DFT results

crystal; symmetry; case; method; remark; result
dissociation of adsorbed HCl into adsorbed Cl and H on Rh(111) with 6.0 preadsorbed N atoms per nm²; -; A = 1.01 nm²; rev-vdW-DF2; "this method missed its lab check on clean surfaces' barriers; the layer has a lower arrangement that the search missed; the layer rearranges into a lower form than its reference; any barrier to entering the layer is left out"; energy of the transition state relative to the gas-phase reactant -0.47 eV
bare Ru(0001); -; ordered monolayer of the alkyne C6H10 (R-C≡CH → RCC* + ½ H2, R = butyl), 5.29 molecules per nm², 1 per cell; optB88-vdW on rev-vdW-DF2 geometries; "this kind of calculation missed its lab check; such changes were mostly too negative; noisy by about 0.05 eV"; change in work function on coating -1.50 eV
SiF4 + SiCl2 → SiCl2FSiF3 (insertion, gas phase); -; -; ωB97M-V//ωB97X-D3(BJ); this method missed its lab check on activation energies; activation enthalpy at 298 K (from separated reactants, singlet path) 74.2 kJ/mol
the reaction WOF4* + SiH3* → WOF3* + SiH3F* on W(110); -; -; RPBE//rev-vdW-DF2; this method puts whole depositions too far uphill; reaction energy (each species adsorbed separately) -1.21 eV
low-cristobalite SiO2 (101) facet terminated by single silanols at 4.9/nm²; -; "surface O atom (bonded to Si, and to Ga of the adsorbate; accepting an H bond from O; 0.4 Å below the adsorbate-free surface's top heavy atom) beside the adsorbed product of the step O-H* + GaEt3 → O-GaEt2* + C2H6, θ = 0.61 nm⁻²"; r²SCAN on r²SCAN+rVV10 geometries; the product may have lower forms; "Bader charge of O (ground state) -1.51 e; Bader charge of O (with the core hole, counting its charge) -0.86 e"
wurtzite GaN doped with 58.3% Sc on the cation sites; -; stress-free, single Sc28Ga20N48 special quasirandom structure, lowest-barrier path found without constraints for polarization reversal in 48 formula units; HSE06 on r²SCAN+rVV10 geometries; -; calculated band gap (at the transition state) 2.58 eV
Mo(CO)2(NO)/Mo(321); -; -; rev-vdW-DF2; some starts fell apart, so it may be short-lived; "Mo-N bond length within the adsorbate 2.07 Å; N-O bond length within the adsorbate 1.44 Å"
gaseous tricarbonyl(2,3-dimethylbutadiene)ruthenium (Ru(dmbd)(CO)3); -; Ru atom (bonded to 7 C), molecule in vacuo; HSE06 ΔSCF on r²SCAN+rVV10 geometries; "its lab check passed, but lacked some of these elements; less sure for a transition metal in a compound"; core-level Ru 3d5/2 binding-energy shift (relative to Ru bonded to 10 C in gaseous RuCp2) 1.49 eV
a-Ga-Zn-O (Ga:Zn = 1:1) containing an H_i defect; -; -; DD-PBE0; "a learned potential made the glass; leaves out levels buried in the valence band"; standard deviation over sites of the filled Kohn-Sham level of H (charge -1) 0.25 eV
an O vacancy with added 2 H near the interface of HfO2/SiO2 on Si0.75Ge0.25(001) strained to Si; -; 0.1 Å into the amorphous SiO2 from interface 1, the upper (001) face of Si0.75Ge0.25 against SiO2; HSE06; "one site in one model; the passivant doesn't stay bonded at the defect"; "net spin moment (charge state +1) 1 μB; largest Hirshfeld spin of one atom, on Si (charge state +1) 0.50 μB"
CaSi; Cmcm; Si vacancy; RPBE + transition-state theory with r²SCAN vibrations; "the same calculation in r2SCAN missed its lab check on diffusion in compounds; a lower path may exist"; log10 of the defect's own diffusion coefficient in cm²/s at 300 °C (along b) -26.7
a-In–Ga–Zn–O with cation ratio In:Ga:Zn = 1:1:2; -; "Zn atom (bonded to 5 O; 3.87 Å from the defect) at interstitial H (charge -1; as a hydroxyl; nearest metals Zn at 2.3 Å, Zn at 2.3 Å, Ga at 2.5 Å, Ga at 2.8 Å and In at 3.0 Å)"; HSE06 on r²SCAN geometries; "such values missed their lab check; a learned potential made the glass; metals trap two of the electrons, and in HSE06 such forms are almost never as stable as charge +1; the sign means little, as η is near 1"; quadrupole coupling C_Q of ⁶⁷Zn 17.3 MHz
SiClN(CH3)2(ads) → N(CH3)2(ads) + SiCl(ads) on IrSi(011) with Si termination, axes b < a < c; -; -; RPBE//rev-vdW-DF2; not checked against measurements; reaction energy (each species adsorbed separately) 0.32 eV
Nb dopant on the Hf site at the 180° (010) domain wall in orthorhombic Pca2_1 HfO2; -; same tetragonal distortion in both domains, no polar-layer offset, q = +1, defect at nonpolar parent coordinates (0, 0, 0), 53 Å² of DW per defect, DW motion without O leaving its cation tetrahedron; HSE06 on r²SCAN+rVV10 geometries; not checked against measurements; barrier for the same area of wall without the defect 0.254 eV
Ni3Si; Pm-3m; -; RPBE//rev-vdW-DF2; -; harmonic enthalpy of formation at 298 K -0.431 eV/atom
4H-SiC(0001), with one F on each top Si atom; -; etch step (*C)3SiF + H(g) → (*C)2SiHF + *C• (H• breaking the Si-C back bond, from the Si side), 0.98 nm² cell; HSE06-D3(BJ)//r²SCAN+rVV10 with a ωB97M-V cluster correction; "r2SCAN+rVV10 missed its lab check on barriers; a higher saddle may lie on the way; a lower path may exist; on the hexagonally stacked one of this polytype's two terraces; semilocal DFT tends to lower or remove radicals' barriers"; "activation barrier (from the adsorbed state) 1.21 eV; transition-state energy (relative to the separated reactants) 1.20 eV; reverse barrier 0.22 eV; overall barrier (largest rise from any state to a later one) 1.21 eV"